Simulation summary

Within r²SCAN, a Ga atom (bonded to 4 O and 1 H; to 5 O without the defect; 1.93 Å from the defect) at an O vacancy holding one H (charge +1; as H on metal; the missing O was bonded to 3 Ga; nearest metals Ga at 1.8 Å, Ga at 2.0 Å, Ga at 2.9 Å, Ga at 3.0 Å and Ga at 3.4 Å) in amorphous Ga2O3 (remark: such values missed their lab check; a learned potential made the glass) is found to have a ⁷¹Ga QCC (C_Q) of 20.8 MHz and a quadrupolar asymmetry parameter η_Q of 0.87.

A Ga atom (bonded to 4 O; 3.30 Å from the defect) at an O vacancy (charge 0; the missing O was bonded to 3 In and 1 Ga; nearest metals In at 1.8 Å, In at 2.0 Å, In at 2.2 Å, Ga at 2.4 Å and Ga at 3.3 Å) in amorphous InGaZnO4 was studied in HSE06 on r²SCAN geometries (remark: such values missed their lab check; a learned potential made the glass), where its ⁷¹Ga QCC (C_Q) equals 21.1 MHz.

A Ga atom (bonded to 4 O; 3.21 Å from the defect) at an O vacancy holding two H (charge +2; as one H on metal and a hydroxyl; the missing O was bonded to 2 Ga and 1 Zn; nearest metals Ga at 1.7 Å, Zn at 1.9 Å, Ga at 2.5 Å, Ga at 3.1 Å and In at 3.5 Å) in a-In–Ga–Zn–O with cation ratio In:Ga:Zn = 1:3:2 was studied in HSE06 on r²SCAN geometries (remark: such values missed their lab check; a learned potential made the glass; the sign means little, as η is near 1), where its ⁷¹Ga QCC (C_Q) equals -18.9 MHz.

Within LAK on r²SCAN geometries, a Ga atom (bonded to 4 O at 1.82 to 1.91 Å) (the lower in coupling of 2 such) in amorphous In-Ga-Zn oxide (In:Ga:Zn = 1:1:2) (defect-free, quenched sample 1) (remark: such values missed their lab check; a learned potential made the glass) is found to have a ⁷¹Ga QCC (C_Q) of -15.8 MHz.

Within HSE06 on r²SCAN geometries, a Ga atom (bonded to 4 O; 3.30 Å from the defect) (the lower in coupling of 2 such) at an O vacancy (charge +2; the missing O was bonded to 4 Ga; nearest metals Ga at 2.1 Å, Ga at 2.1 Å, Ga at 2.1 Å, Ga at 2.2 Å and Ga at 3.3 Å) in a-InGaO (In:Ga = 1:2) (remark: such values missed their lab check; a learned potential made the glass) is found to have a ⁷¹Ga QCC (C_Q) of -17.0 MHz.

A Ga atom (bonded to 5 O; 2.68 Å from the defect) at an O vacancy (charge +2; the missing O was bonded to 3 In; nearest metals In at 2.2 Å, In at 2.5 Å, Ga at 2.7 Å, Zn at 2.7 Å and Zn at 2.8 Å) in a-In–Ga–Zn–O with cation ratio In:Ga:Zn = 2:1:1 was studied in HSE06 on r²SCAN geometries (remark: such values missed their lab check; a learned potential made the glass; includes a lasting rearrangement of the glass), where its ⁷¹Ga QCC (C_Q) equals 10.5 MHz.